Simulation summary

We ran r²SCAN+rVV10 on SrCoB (P4/nmm, #129) and found that its D(EF) is 0.22 per eV per atom.
When La2Fe5B4 (Fmmm, #69) is calculated with DFT (r2SCAN), the D(EF) is 0.30 per eV per atom.